When an O atom (bonded to 3 Ga; 3.92 Å from the defect) at interstitial H (charge +1; as a hydroxyl; nearest metals Ga at 2.3 Å, Ga at 2.3 Å, Ga at 2.5 Å, Ga at 3.3 Å and Ga at 3.3 Å) in amorphous oxide of Ga and Zn in the atomic ratio 5:1 is calculated with r2SCAN meta-GGA (remark: such values missed their lab check; a learned potential made the glass), the C_Q(¹⁷O) is 4.52 MHz and the asymmetry parameter η of the electric field gradient tensor is 0.18. When an O atom (bonded to 2 In and 2 Zn; 2.40 Å from the defect) at interstitial H (charge -1; as a hydroxyl; nearest metals Zn at 2.5 Å, Zn at 2.7 Å, In at 2.7 Å, In at 3.0 Å and In at 3.0 Å) in amorphous In-Zn oxide (In:Zn = 2:1) is calculated with HSE06 on r2SCAN geometries (remark: such values missed their lab check; a learned potential made the glass; the structure isn't a minimum in HSE06; it may ionize in a larger cell; metals trap two of the electrons, and in HSE06 such forms are almost never as stable as charge +1; includes a lasting rearrangement of the glass), the C_Q(¹⁷O) is 2.94 MHz. We ran r2SCAN with semicore states on an O atom (bonded to 1 Ga and 3 Zn at 1.88 to 2.14 Å) in amorphous Ga-Zn oxide (Ga:Zn = 1:1) (defect-free, quenched sample 7) (remark: such values missed their lab check; a learned potential made the glass; the sign means little, as η is near 1) and found that its C_Q(¹⁷O) is 1.69 MHz. We ran LAK on r2SCAN geometries on an O atom (bonded to 3 Ga; 3.49 Å from the defect) at an O vacancy holding one H (charge -1; as H on metal; the missing O was bonded to 1 In, 2 Ga and 1 Zn; nearest metals In at 1.6 Å, Ga at 2.0 Å, Ga at 2.1 Å, Zn at 2.7 Å and Ga at 3.5 Å) in amorphous InGaZnO_x (In/Ga/Zn molar ratio 2/3/1) (remark: such values missed their lab check; a learned potential made the glass; it may ionize in a larger cell; metals trap two of the electrons, and in HSE06 such forms are almost never as stable as charge +1) and found that its C_Q(¹⁷O) is 4.61 MHz. We ran LAK on r2SCAN geometries on an O atom (bonded to 1 In and 2 Ga at 1.86 to 2.13 Å) in amorphous oxide of In and Ga in the atomic ratio 1:2 (pristine structure from quench run 3) (remark: such values missed their lab check; a learned potential made the glass) and found that its C_Q(¹⁷O) is 2.10 MHz. When an O atom (neighbours Ga at 1.91 Å (which has 4 O), Ga at 1.94 Å (5 O), Ga at 2.04 Å (5 O), In at 2.51 Å (6 O); 2.64 Å from the defect) at an O vacancy holding one H (charge +1; as H on metal; the missing O was bonded to 2 Ga; nearest metals Ga at 1.8 Å, Ga at 2.4 Å, Zn at 2.7 Å, Ga at 2.9 Å and Zn at 3.0 Å) in amorphous InGaZnO_x (In/Ga/Zn molar ratio 1/4/1) is calculated with HSE06 on r2SCAN geometries (remark: such values missed their lab check; a learned potential made the glass), the C_Q(¹⁷O) is 3.98 MHz and the asymmetry parameter η of the electric field gradient tensor is 0.79. When an O atom (bonded to 3 In and 1 Zn; 3.67 Å from the defect) at interstitial H (charge +1; as a hydroxyl; nearest metals In at 2.4 Å, In at 2.4 Å, Ga at 2.4 Å, Zn at 2.6 Å and Zn at 3.2 Å) in amorphous InGaZnO_x (In/Ga/Zn molar ratio 3/1/2) is calculated with LAK on r2SCAN geometries (remark: such values missed their lab check; a learned potential made the glass), the C_Q(¹⁷O) is -1.99 MHz. When an O atom (bonded to 2 In and 1 Zn; 3.79 Å from the defect) at interstitial H (charge -1; as a hydroxyl; nearest metals Zn at 2.4 Å, Zn at 2.5 Å, Ga at 2.5 Å, In at 2.8 Å and Ga at 3.0 Å) in amorphous In-Ga-Zn oxide (In:Ga:Zn = 2:1:3) is calculated with HSE06 on r2SCAN geometries (remark: such values missed their lab check; a learned potential made the glass; metals trap two of the electrons, and in HSE06 such forms are almost never as stable as charge +1; includes a lasting rearrangement of the glass), the C_Q(¹⁷O) is 5.41 MHz. We ran LAK on r2SCAN geometries on an O atom (bonded to 4 Zn; 2.93 Å from the defect) at an O vacancy with one H 2.3 Å away (charge -1; as H on metal; the missing O was bonded to 1 In and 4 Zn; the metals nearest to the vacant site are Zn at 1.5 Å, Zn at 1.7 Å, Zn at 2.0 Å, Zn at 2.4 Å and In at 2.4 Å) in amorphous oxide of In and Zn in the atomic ratio 1:5 (remark: such values missed their lab check; a learned potential made the glass; it may ionize in a larger cell; metals trap two of the electrons, and in HSE06 such forms are almost never as stable as charge +1; the sign means little, as η is near 1) and found that its C_Q(¹⁷O) is -2.82 MHz. We ran LAK on r2SCAN geometries on an O atom (bonded to 2 In and 2 Ga; 3.71 Å from the defect) at an O vacancy holding two H (charge 0; as two H on metals; the missing O was bonded to 2 In and 1 Ga; nearest metals Ga at 2.0 Å, In at 2.0 Å, In at 2.2 Å, Ga at 3.2 Å and Ga at 3.4 Å) in amorphous InGaZnO_x (In/Ga/Zn molar ratio 3/2/1) (remark: such values missed their lab check; a learned potential made the glass) and found that its C_Q(¹⁷O) is -1.99 MHz. We ran r2SCAN meta-GGA on an O atom (bonded to 2 In and 1 Zn; 2.90 Å from the defect) at interstitial H (charge -1; as a hydroxyl; nearest metals Zn at 2.5 Å, Zn at 2.6 Å, In at 2.7 Å, In at 2.7 Å and In at 2.8 Å) in amorphous In-Zn oxide (In:Zn = 5:1) (remark: such values missed their lab check; a learned potential made the glass; it may ionize in a larger cell; metals trap two of the electrons, and in HSE06 such forms are almost never as stable as charge +1) and found that its C_Q(¹⁷O) is 4.50 MHz and its asymmetry parameter η of the electric field gradient tensor is 0.14. When an O atom (bonded to 3 Ga; 3.61 Å from the defect) at interstitial H (charge -1; as a hydroxyl; nearest metals Ga at 2.4 Å, Ga at 2.4 Å, Ga at 2.5 Å, Ga at 3.0 Å and Ga at 3.2 Å) in am-Ga$_{2}$O$_{3}$ is calculated with LAK on r2SCAN geometries (remark: such values missed their lab check; a learned potential made the glass; metals trap two of the electrons), the C_Q(¹⁷O) is 5.13 MHz. We ran LAK on r2SCAN geometries on an O atom (bonded to 3 In and 1 Zn at 1.95 to 2.59 Å) in amorphous oxide of In and Zn in the atomic ratio 1:2 (pristine structure from quench run 4) (remark: such values missed their lab check; a learned potential made the glass) and found that its C_Q(¹⁷O) is 3.74 MHz. When an O atom (bonded to 2 In and 2 Ga at 1.88 to 2.65 Å) in amorphous oxide of In and Ga in the atomic ratio 1:5 (pristine structure from quench run 5) is calculated with LAK on r2SCAN geometries (remark: such values missed their lab check; a learned potential made the glass), the C_Q(¹⁷O) is 2.25 MHz. When an O atom (bonded to 2 Ga and 2 Zn at 1.89 to 2.32 Å) in amorphous InGaZnO_x (In/Ga/Zn molar ratio 1/3/2) (pristine structure from quench run 6) is calculated with LAK on r2SCAN geometries (remark: such values missed their lab check; a learned potential made the glass), the C_Q(¹⁷O) is 3.05 MHz. When an O atom (bonded to 4 In; 2.75 Å from the defect) at an O vacancy holding one H (charge +1; as H on metal; the missing O was bonded to 3 In and 1 Zn; nearest metals Zn at 1.8 Å, In at 2.2 Å, In at 2.3 Å, In at 2.8 Å and In at 2.9 Å) in amorphous In-Zn oxide (In:Zn = 1:1) is calculated with HSE06 on r2SCAN geometries (remark: such values missed their lab check; a learned potential made the glass), the C_Q(¹⁷O) is -2.56 MHz. When an O atom (bonded to 2 In and 2 Zn; 3.59 Å from the defect) (the lower in coupling of 2 such) at interstitial H (charge -1; as a hydroxyl; nearest metals Zn at 2.3 Å, Zn at 2.4 Å, Zn at 2.5 Å, In at 2.5 Å and Zn at 2.8 Å) in amorphous InGaZnO_x (In/Ga/Zn molar ratio 5/1/6) is calculated with r2SCAN meta-GGA (remark: such values missed their lab check; a learned potential made the glass; it may ionize in a larger cell; metals trap two of the electrons, and in HSE06 such forms are almost never as stable as charge +1; the sign means little, as η is near 1), the C_Q(¹⁷O) is -2.66 MHz and the asymmetry parameter η of the electric field gradient tensor is 0.95. When an O atom (bonded to 1 Ga and 2 Zn; 3.10 Å from the defect) at interstitial H (charge -1; as H on metal; nearest metals Ga at 1.6 Å, Zn at 2.1 Å, Zn at 2.8 Å, Ga at 2.9 Å and Zn at 3.5 Å) in amorphous oxide of Ga and Zn in the atomic ratio 2:1 is calculated with r2SCAN meta-GGA (remark: such values missed their lab check; a learned potential made the glass; usually not the lowest form at this charge; includes a lasting rearrangement of the glass), the C_Q(¹⁷O) is 5.73 MHz and the asymmetry parameter η of the electric field gradient tensor is 0.63. When an O atom (bonded to 2 In, 1 Ga and 1 Zn; 3.53 Å from the defect) at an O vacancy with one H 3.5 Å away (charge -1; as H on metal; the missing O was bonded to 1 In and 3 Zn; the metals nearest to the vacant site are In at 1.6 Å, In at 1.8 Å, Zn at 2.0 Å, Zn at 3.6 Å and In at 3.9 Å) in melt-quenched amorphous InGaZnO$_{4}$ (quench rate 270 K/ps) is calculated with r2SCAN meta-GGA (remark: such values missed their lab check; a learned potential made the glass; metals trap two of the electrons, and in HSE06 such forms are almost never as stable as charge +1; includes a lasting rearrangement of the glass), the C_Q(¹⁷O) is -3.69 MHz and the asymmetry parameter η of the electric field gradient tensor is 0.40. We ran LAK on r2SCAN geometries on an O atom (bonded to 1 Ga and 2 Zn; 3.47 Å from the defect) at an O vacancy (charge 0; the missing O was bonded to 1 Ga and 2 Zn; nearest metals Zn at 1.3 Å, Ga at 1.6 Å, Zn at 1.7 Å, Zn at 3.4 Å and Ga at 3.5 Å) in amorphous oxide of Ga and Zn in the atomic ratio 1:2 (remark: such values missed their lab check; a learned potential made the glass) and found that its C_Q(¹⁷O) is 4.76 MHz. We ran HSE06 on r2SCAN geometries on an O atom (bonded to 1 Ga and 3 Zn; 2.43 Å from the defect) at an O vacancy with one H 4.2 Å away (charge -1; as H on metal; the missing O was bonded to 1 In and 3 Zn; the metals nearest to the vacant site are Ga at 1.5 Å, In at 1.8 Å, Zn at 2.5 Å, Zn at 2.6 Å and Zn at 3.3 Å) in amorphous InGaZnO_x (In/Ga/Zn molar ratio 1/1/4) (remark: such values missed their lab check; a learned potential made the glass; metals trap two of the electrons, and in HSE06 such forms are almost never as stable as charge +1) and found that its C_Q(¹⁷O) is 1.31 MHz. When an O atom (bonded to 4 In; 3.71 Å from the defect) at interstitial H (charge -1; as H on metal; nearest metals In at 1.8 Å, In at 3.1 Å, In at 3.4 Å, In at 3.5 Å and In at 3.5 Å) in amorphous InGaZnO_x (In/Ga/Zn molar ratio 4/1/1) is calculated with r2SCAN meta-GGA (remark: such values missed their lab check; a learned potential made the glass; usually not the lowest form at this charge), the C_Q(¹⁷O) is -3.41 MHz and the asymmetry parameter η of the electric field gradient tensor is 0.56. When an O atom (bonded to 2 In and 1 Ga; 3.18 Å from the defect) at interstitial H (charge +1; as a hydroxyl; nearest metals Zn at 2.2 Å, In at 2.4 Å, In at 2.6 Å, Ga at 2.6 Å and In at 2.9 Å) in amorphous InGaZnO_x (In/Ga/Zn molar ratio 3/1/1) is calculated with LAK on r2SCAN geometries (remark: such values missed their lab check; a learned potential made the glass), the C_Q(¹⁷O) is 5.32 MHz. When an O atom (bonded to 3 In and 1 Ga; 3.34 Å from the defect) at an O vacancy (charge 0; the missing O was bonded to 1 In and 2 Ga; nearest metals Ga at 1.5 Å, In at 1.6 Å, Ga at 2.6 Å, Ga at 3.3 Å and In at 3.4 Å) in amorphous In-Ga oxide (In:Ga = 1:1) is calculated with r2SCAN meta-GGA (remark: such values missed their lab check; a learned potential made the glass), the C_Q(¹⁷O) is 1.72 MHz and the asymmetry parameter η of the electric field gradient tensor is 0.52.